HSE03 run on As₂BaLi₂ (100) [I4/mmm, No. 139], 13.5-Å-thick slab finished: electron affinity (EA) = 2.16 eV
PBEsol+DMFT run on Cr₃O₁₀Sr₄ [I4/mmm, No. 139], nitrogen dopant on an oxygen site (N_{O}) (site 2 of 4), 10% N-doped (remark: not the ground state) finished: largest persistent d-electron local moment in the paramagnet = 2.754 μ_B, maximum equal-time d-shell moment = 2.970 μ_B
vdW-DF2 run on Al₃MgSiSr [P3m1, No. 156] (remark: doubtful) finished: mixing enthalpy with respect to P6/mmm SrMgSi₄ and P6/mmm SrMgAl₄ = -47.74 meV per atom
SevenNet-0 (machine-learned potential) run on Co₃Ni₂V [C2/m, No. 12] (remark: doubtful: it relaxed to a cell whose proportions differ from the given one's by over 8%) finished: formation enthalpy = -0.12 eV atom⁻¹
r2SCAN run on MgLa2Co2 [P4/mbm] finished: a-axis length = 7.392 angstrom, c-axis length = 4.081 angstrom, D_calc = 6.256 g/cm3, mean NN distance = 2.678 angstrom, min. internuclear distance = 2.190 angstrom
PET-OMAD-S (machine-learned potential) run on CuPdSc₂ [P4/mmm, No. 123] finished: elastic stiffness constant C44 = 52.42 GPa, ν_VRH = 0.320, longitudinal sound velocity v_l (polycrystalline) = 4.951 km s⁻¹, polycrystalline shear wave velocity = 2.549 km s⁻¹, Debye temperature from elastic wave velocities = 330.8 K
HSE06 run on Mo₄Nb₃W₄, thin (100)-oriented layer, ≈14-Å-thick layer with the outermost W substituted by Co, indices in the ordered crystal's lattice basis finished: calculated band-gap energy = 0.00 eV
r2SCAN run on copper titanate [P1̄, No. 2], nitrogen dopant on an oxygen site (N_{O}) (site 3 of 3), substituted fraction x = 1/18 finished: a-axis length = 4.867 angstrom, lattice parameter b = 5.126 angstrom, c-axis length = 5.230 angstrom, mean distance between the dopant and its 3 nearest neighbours = 1.893 angstrom, relative change in volume per atom = 0.500 %
r2SCAN-L run on ordered Si₀.₅Ge₀.₂₅Sn₀.₂₅ [Ama2, No. 40] finished: cell volume per atom = 24.2 Å³ per atom
TASK run on Mo₂Nb₅Ti₅ [C2/m, No. 12] finished: density of states within about 0.4 eV of the Fermi energy = 1.257 states/eV per atom
r2SCAN+rVV10 run on BaLa2RuO6 [R-3], neutral Ba-on-La antisite, 40-atom cell finished: calculated widest gap in the density of states around E_F = 0.310 eV, calculated energy gap between occupied and unoccupied states = 0.254 eV
r2SCAN+rVV10 run on Cs₂MgS₄Sn [I4̄2m, No. 121] finished: cell volume per atom = 29.3 Å³ per atom